## Sc2GaN3(10-10) surface (P-3m1), 5.4 Å film
PBE results
electron affinity: 3.20 eV